Computed values

crystal, space group, case, method, remark, electron work function [eV], measured
TiTaCN, R3m, "(11-20) surface, 7.7 Å film", BLYP, -, 3.00, -
trigonal Au3Mg2 (0001) surface, P-3m1, t_film = 11.2 Å, DFT (LDA), -, 3.85, -
hexagonal HfSn2 (0001) surface, P6_222, t_film = 12.8 Å, DFT-PBEsol, -, 4.08, -
tetragonal HfTa2C3 (001) surface, I4/mmm, t_film = 6.7 Å, DFT-PBE, -, 3.61, -
rhombohedral Si2CGe (11-20) surface, R3m, t_film = 6.9 Å, DFT-PBE, -, 4.46, -
monoclinic TaW3S8, Cm, "two-dimensional crystal, 2-layer slab", optB86b-vdW, -, 5.88, -
Al2Cu, -, "(001)-oriented film, film thickness ~13 Å, {111}-oriented with respect to the parent cubic axes, Rh in place of the outermost Cu", DFT-PBEsol, -, 4.47, -
orthorhombic CoPtSi2 (010) surface, Pmc2_1, t_film = 17.7 Å, DFT-r2SCAN, -, 4.71, -
face-centered cubic Co (110) surface, -, t_film = 10.0 Å, DFT-PBE, -, 4.38, "Co (fcc, Fm-3m): work function 5 eV"
monoclinic AuCu4Al5 (010) surface, Cm, t_film = 6.2 Å, BLYP, -, 4.07, -
orthorhombic FeBiI (100) surface, Pmn2_1, t_film = 9.3 Å, DFT-PBEsol, -, 4.16, -
orthorhombic Ti2SO (010) surface, Imm2, t_film = 12.2 Å, DFT-PBE, -, 3.61, -
t-Te (0001) surface, -, t_film = 14.0 Å, revTPSS, doubtful, 4.57, "Te (A8, P3121): work function 4.76 eV (photoelectric)"
orthorhombic TiNbMo2 (010) surface, Imm2, t_film = 8.8 Å, DFT-PBE, -, 4.44, -
rock-salt PbSe, Fm-3m, "(110) surface, 10.8 Å film", DFT-PBEsol, -, 4.42, -
W2MoN3, Cm, "(010) surface, 8.6 Å film", DFT-PBE, -, 4.43, -
WMoSe4, -, "Sb substituting for W in a sheet, 1 in 6", DFT-PBE, -, 5.00, -
Ag3In, -, "(111)-oriented film, approximately 10 Å thick, with Li on the outermost Ag sites", PBE+D3(BJ), -, 3.63, -
RuNiSi2, P4/mmm, "(110) surface, 8.2 Å film", DFT-r2SCAN, -, 4.74, -
Nb2WCrN2, P4mm, "(110) surface, 4.3 Å film", DFT-r2SCAN, doubtful, 3.85, -
orthorhombic ZrP2 (010) surface, Pnma, t_film = 7.0 Å, DFT-PBE, -, 4.20, -
Au2Ag, -, "(0001) film, about 14 Å thick ({111} on the underlying cubic axes), with Pd for the outermost Au", DFT-r2SCAN, -, 5.16, -
RuO2, P42/mnm, "(100) surface, 6.7 Å film", DFT-PBE, -, 5.63, RuO2 (P42/mnm): work function 4.9 eV
monoclinic CoPtCu5 (010) surface, Cm, t_film = 5.2 Å, DFT-PBEsol, -, 4.70, -